Simulation summary

* Ta3GeC2 (#194): r2SCAN V/N 13.1 Å^3/atom